{"formula": "H-terminated Si(100)-(2×1) (one H per dimer atom)", "case": "etch step (*O)(*Si)(*SiH)SiF + HF(g) → (*Si)(*SiH)SiF2···*OH (HF adding across the Si-O back bond; O inserted in one of its back bonds), computational cell spanning 1.18 nm² in the surface plane", "xc": "HSE06-D3(BJ)//r2SCAN+rVV10", "remark": "not checked against measurements", "energy change on adsorption of the intact reactant (negative if bound) [eV]": -0.36, "reaction energy from separated reactants to product [eV]": 0.51, "ΔE_rxn (separated reactants → product, best site found) [eV]": 0.23}
{"formula": "the gas-phase ion-pair formation e⁻ + TaCl2I → TaCl2⁺ + I⁻ + e⁻", "xc": "CCSD(T)//ωB97X-D3(BJ)", "remark": "not checked against measurements; a ground state's spin is unsure", "thermodynamic energy threshold E_thr at 0 K [eV]": 8.11}
{"formula": "hydroxylated monoclinic ZrO2(-111) with 4.5 bridging OH nm⁻²", "case": "reaction OH* + BuSH → SBu* + H2O (BuSH = butanethiol), cell footprint 1.33 nm², gas pressure set to 10 Pa", "xc": "transition-state theory on ωB97M-V//r2SCAN+rVV10", "remark": "not checked against measurements", "Arrhenius activation energy for product desorption into the gas phase at 250 °C [eV]": 1.01, "common logarithm of k_des in s⁻¹ for the volatile product at 250 °C": 6.7}
{"formula": "splitting of Al(CH3)Br2* into co-products AlBr2* and CH3* on the (111) face of molybdenum", "xc": "harmonic transition-state theory on r2SCAN+rVV10//rev-vdW-DF2", "remark": "the same calculation in rev-vdW-DF2 missed its lab check on barriers", "log10(k_1/s⁻¹), forward step, T = 200 °C": 6.7, "log10(k_1/s⁻¹), forward step, T = 300 °C": 7.7, "log10(k_1/s⁻¹), forward step, T = 400 °C": 8.4, "log10 of the reverse reaction rate per site in s⁻¹ at unit coverages and 300 °C": 8.1, "log10 of the reactive sticking probability at 300 °C": 0.0}
{"formula": "hydroxylated (0001) surface of α-Al2O3 with a bridging OH density of 15.3 nm⁻²", "case": "reaction O-H* + HfCl4 → O-HfCl3* + HCl (first ligand exchange), cell cross-section 1.37 nm² parallel to the surface", "xc": "HSE06-D3(BJ)//r2SCAN+rVV10", "remark": "not checked against measurements", "energy of adsorption before reaction, with negative values for bound states [eV]": -2.94, "reaction energy from separated reactants to separated products, best site found [eV]": -2.15}
{"formula": "Au2Ni4Si7", "sg": "C2/m, No. 12", "case": "structure optimized with r2SCAN, axes chosen so that a > c > b", "xc": "r2SCAN + SOC", "average carrier speed at the Fermi level [×10⁵ m/s]": 8.30}
{"formula": "Al in place of Hf at the 180° domain wall on (110) in polar orthorhombic (Pca21) HfO2", "case": "with the tetragonal pattern reversed and the polar layers in register, charge -1, defect at (0, 0, 0) of the non-polar parent's cell, one defect per 73 Å² of wall", "xc": "HSE06 on r2SCAN+rVV10 geometries", "remark": "not checked against measurements; uncorrected for its images' field, which can attract the wall", "binding energy of the defect to the domain wall, positive for attraction [eV]": 0.121, "magnitude of the defect energy difference between the two domains [eV]": 0.000}
{"formula": "substitutional In on one Si site 1.5 Å below the Si-terminated CoSi2(111) surface", "xc": "BEEF-vdW on rescaled rev-vdW-DF2 geometries", "remark": "the same calculation in rev-vdW-DF2 missed its lab check on pure metals; the thin clean slab is slightly more stable with its upper planes slid; metastable, as the impurity lies lower away from the site", "E_form(In_Si) with respect to InH3(g) − 3/2 H2(g) and solid Si [eV]": 0.24, "energy of segregation from the corresponding site 6.1 Å deep to this site (negative if favorable) [eV]": 0.17}
{"formula": "non-crystalline silicon oxycarbide containing 9 atom % C but no H (simulation cell Si42C10O64)", "case": "reaction Si-C + NH3 → Si-NH2 + H-C of one molecule with one Si-C bond, at one bond of length 1.94 Å chosen for a low saddle-point energy, nearest neighbours 3 O and 1 C for the attacked Si and 4 Si for the leaving C (at 106°, 110° and 114° relative to the bond)", "xc": "r2SCAN on r2SCAN+rVV10 geometries", "remark": "the same calculation in r2SCAN+rVV10 missed its lab check on reaction energies; the glass is a bond-switching model", "energy of the product minus that of the free molecule plus the empty glass [eV]": -0.54}
{"formula": "indium phosphide (InP)", "case": "Co_In, q = -1, 3 unpaired spins", "xc": "HSE06 (partly with r2SCAN force constants) + T-matrix", "remark": "not checked against measurements; the defect's scattering is probably a little low; a weak resonance can come from the cell's size; leaves out scattering by the defect's spin or reorientation", "resonance frequency for phonon scattering [THz]": 3.0}
{"formula": "zirconium nitride (ZrN)", "sg": "Fm-3m, No. 225", "case": "randomly distributed Si_Zr substitutional defects, c = 2.9/100 per lattice site, or 6% relative to Zr sites only", "xc": "r2SCAN on PBEsol geometries", "DOS at E_F [states/(eV atom)]": 0.31}
{"formula": "thermal ALD Ru on Ru(0001), pulse sequence Ru(Cp)2 → H2", "case": "doses: 10 Pa for 2 s then 100 Pa for 10 s, with 5 s purges", "xc": "a mean-field microkinetic model on RPBE//rev-vdW-DF2 (worse than guessing on published processes)", "remark": "this model missed its lab check; the model has no sink for the precursor's carbon, so any that stays limits growth; no growth of Ru; that may be false, as this functional puts deposition too far uphill", "net Ru atom uptake per ALD cycle at 100 °C [atoms/nm²]": 0.00, "net Ru atom uptake per ALD cycle at 200 °C [atoms/nm²]": 0.00, "net Ru atom uptake per ALD cycle at 300 °C [atoms/nm²]": 0.00, "net Ru atom uptake per ALD cycle at 400 °C [atoms/nm²]": 0.00}
{"formula": "substrate-free ultrathin HfO2 film (polar orthorhombic Pmn21 parent phase, (101) orientation, 6 cation layers)", "case": "3.4 × 5.1 × 3.8 Å cell setting, bare surfaces identified by the as-cleaved polarization direction", "xc": "PBEsol on r2SCAN+rVV10 geometries", "remark": "not checked against measurements; the film left that phase as it relaxed, and what it became depends on the search", "slab energy in excess of the bulk crystal divided by the total area of both surfaces [J/m²]": 1.276, "E − E(bulk monoclinic P21/c) [meV per cation]": 462.1, "vacuum-level shift on going from the negatively to the positively polarised face [eV]": 0.00}
{"formula": "alpha-cristobalite SiO2 (101) surface, single silanol coverage 4.9 /nm²", "case": "reaction O-Zr(C5H5)(NMe2)2* + H2O → O-Zr(C5H5)(NMe2)(OH)* + HNMe2 (co-reactant's ligand exchange; following O-H* + ZrCp(NMe2)3 → O-Zr(C5H5)(NMe2)2* + HNMe2; the grafted Zr is bonded to one O of the surface), cell cross-section 1.63 nm² parallel to the surface", "xc": "r2SCAN+rVV10", "difference in zero-point energy between the transition state and the adsorbed state [eV]": -0.05, "zero-point vibrational energy (ZPVE) correction to the TS energy, relative to the separated reactants [eV]": 0.07, "change in zero-point energy on adsorption, before reaction [eV]": 0.12, "ZPE correction to the reaction energy, separated reactants → separated products [eV]": 0.08}
{"formula": "wet-etch step in which aqueous HF cleaves the Si-Si bond of the Si(SiH3)(SnH3)(OH)-SiH3 cluster representing SiGeSn", "case": "microsolvated by 3 extra waters, 1 mol/L etchant, associative route", "xc": "PBE0-D3(BJ)/SMD//B3LYP-D4", "remark": "this method missed its lab check; the change with temperature is unreliable; a structure keeps a stray imaginary mode", "log10 of the per-bond transition state theory rate in s⁻¹ at 80 °C in 1 M etchant": -3.1}
{"formula": "non-crystalline Al3O3N", "case": "reaction Al-O + H2O → Al-OH + H-O of one molecule with one Al-O bond, one typical site, r(Al–O) = 1.79 Å, CN of attacked Al = 2 O + 2 N, CN of leaving O = 3 Al, θ(Al–O–Al) = 89°, 131° from the reacting bond", "xc": "rev-vdW-DF2 on r2SCAN+rVV10 geometries", "remark": "the same calculation in r2SCAN+rVV10 missed its lab check on reaction energies; a learned potential made the glass; other bonds change too; the search is unsure in glasses with a metal; the attacked bond doesn't fully break", "energy of the product minus that of the free molecule plus the empty glass [eV]": 1.06}